DFT results

With HSE06 ΔSCF on r2SCAN geometries, we obtain for the O-Al pair (O_i–Al_Si) in beta-Si3N4 (charge -1, atom: O with 1 N at 1.51 Å and 1 Al at 1.88 Å, part of the defect) (remark: such values missed their lab check) an O 1s core-level shift with respect to O_N in the +1 charge state of -3.64 eV.
Calculations on wurtzite-type AlN containing Ge at 6.25% of cation sites and charge-balancing cation vacancies at 2.08% of cation sites (σ = 0, Al44Ge3N48 SQS (one configuration), homogeneous P reversal, wurtzite → h-BN-like → inverted wurtzite) with PBEsol (remark: not checked against measurements) yield a ferroelectric switching barrier of 193.8 meV per formula unit, an energy difference between the reversed and initial states at fixed dopant positions of 1.8 meV per formula unit and a Ps along c (ΔP/2) of 133.5 μC/cm².
With r2SCAN, we obtain for NiAl in Pm-3m a bulk DOS at the Fermi level of 0.391 states/(eV atom).
Calculations on the elementary step RuCl2(CO)3* + * → RuCl2(CO)2* + CO* on Al-terminated RuAl(100) with optB88-vdW//rev-vdW-DF2 (remark: the same calculation in rev-vdW-DF2 missed its lab check; it probably has a faster way to split) yield a reaction barrier measured from the adsorbed reactant of 0.82 eV and an Ea,app (from the gas-phase reactant) of -3.79 eV.
With optB86b-vdW on r2SCAN geometries, we obtain for vacancy-mediated Hf diffusion in Rh in Fm-3m (substitutional on the Rh site, paired with V_Rh) (remark: not checked against measurements) a barrier to long-range 3D migration of 1.83 eV, a maximum saddle-point energy of the dopant-moving jumps, with the lowest dopant–vacancy pair as zero of 1.10 eV and a vacancy–solute binding energy, positive for attraction of 0.14 eV.
Calculations on the gas-phase reaction Al(CH3)2Br → Al(CH3)2 + Br with PBE0-D3(BJ) (remark: not checked against measurements) yield an enthalpy of reaction at 298 K of 433.1 kJ/mol and a reaction entropy ΔS at T = 298 K and p = 1 bar of 123 J/(mol K).
Calculations on the gas-phase reaction Pt(CH2CHCH2)2 → Pt(CH2CHCH2) + CH2CHCH2 with a collision-limit estimate on PBE0-D3(BJ) with Lindemann falloff (remark: not checked against measurements) yield a log₁₀ kub (s⁻¹), upper bound at T = 300 °C and p(N2) = 100 Pa of -14.3.
With r2SCAN, we obtain for a Zn atom (bonded to 3 O; 3.24 Å from the defect) at interstitial H (charge +1; as a hydroxyl; nearest metals Ga at 2.4 Å, In at 2.6 Å, In at 2.7 Å, In at 2.8 Å and In at 3.1 Å) in amorphous multicomponent oxide with In, Ga and Zn cations in a mole ratio of 2:1:3 (remark: such values missed their lab check; a learned potential made the glass) a nuclear quadrupole coupling constant C_Q of ⁶⁷Zn of 54.5 MHz and an asymmetry parameter of the nuclear quadrupole interaction of 0.24.
With r2SCAN+rVV10, we obtain for HCl-treated bixbyite Y2O3(111) (bare before treatment, 0.5 HCl/nm² adsorbed) (in-plane supercell area: 1.94 nm2) a highest occupied state of the slab's upper half relative to the vacuum level of -5.87 eV and a conduction band minimum of the slab's upper half relative to vacuum of -2.00 eV.
With RPBE, we obtain for Nb2 cluster on Ru(0001) (most stable cluster geometry obtained, surface reaction not included) (remark: the same calculation in r2SCAN+rVV10 missed its lab check) an Eb = [n E_adatom/slab − E_cluster/slab − (n − 1) E_slab]/n of -0.08 eV, a detachment energy of one atom to an isolated adatom of -0.15 eV, an E_form per atom (vs. bulk metal) of 0.07 eV and a mean adsorption energy per atom relative to free atoms (positive = exothermic) of 6.31 eV.
Calculations on V_RhV_Si in Rh2Si in Pnma with r2SCAN (remark: not checked against measurements; a lower path may exist) yield a saddle-point volume minus initial-state volume for a jump along b of -1.2 Å3, an attempt frequency for hops along the b axis (Vineyard theory) of 51 THz and a modulus of the imaginary phonon frequency at the saddle-point configuration, jump along [010] of 1.4 THz.
Calculations on vacancy-compensated N-doped Hf0.5Zr0.5O2 (monoclinic, P21/c) with 3.12% N on anion sites and 1.56% vacancies on O sites (unstressed, disorder represented by a single Hf16Zr16O61N2 quasirandom cell) with LDA yield a mean strain-clamped static permittivity, electronic plus ionic of 18.4, a lowest principal static dielectric constant at constant strain of 15.5, an intermediate principal clamped static permittivity ε^S of 19.2 and a highest principal static k value at fixed strain of 20.5.
Calculations on an unsupported (001) nanosheet of 6 cation layers taken from the θ polymorph of Al2O3 (C2/m) (indexed on a 11.8 × 2.9 × 5.6 Å cell, 2×1 cell, with 1 × (O replaced by 2 Cl) on each face per 34 Å² cell) with one-shot HSE06 on r2SCAN+rVV10 orbitals and geometries (remark: not checked against measurements; the k-mesh can miss a band edge) yield an energy from the valence band maximum to the vacuum level (average of both surfaces) of 9.40 eV, an electron affinity averaged over both surfaces of 3.23 eV and a theoretical bandgap energy (counting any surface states) of 6.17 eV.
With HSE06 (partly with r2SCAN force constants) + T-matrix and Boltzmann transport, we obtain for Y at the Ga position (Y_Ga) in GaAs (charge state 0, 1×10²⁰ defects per cm³) (remark: the same calculation in r2SCAN missed its lab check; from a small supercell, whose images affect the defect strongly) a κ_lat at 300 K with the defects modeled as pure mass disorder of 44.4 W/m-K and a κ_lat at 300 K with the defect modeled as a pure force-constant perturbation of 23.3 W/m-K.
Calculations on interstitial P in Al3Sc in Pm-3m (under 1 bar of P2, if no compound forms) with r2SCAN+rVV10 on rescaled r2SCAN geometries (remark: not checked against measurements) yield a log₁₀ solubility of P (P/host atomic ratio) at 100 °C of -15.1, a log₁₀ solubility of P (P/host atomic ratio) at 400 °C of -10.3 and a log₁₀ solubility of P (P/host atomic ratio) at 800 °C of -8.0.
With r2SCAN, we obtain for a Ga atom (bonded to 5 O; 2.92 Å from the defect) at interstitial H (charge -1; as H on metal; nearest metals Zn at 1.7 Å, Ga at 1.8 Å, Zn at 2.2 Å, Ga at 2.9 Å and Ga at 3.1 Å) in InGaZnO4 (amorphous, low density, 5.53 g/cm³) (remark: not checked against measurements; a learned potential made the glass; usually not the lowest form at this charge; without the cell's charged background, about 0.2 eV higher per unit of positive charge; with the core hole its sign may differ) an initial-state Ga 1s binding energy relative to the average for gallium in the defect-free film of -0.32 eV and an initial-state chemical shift of the Ga 1s XPS binding energy from the same atom's defect-free value of -0.17 eV.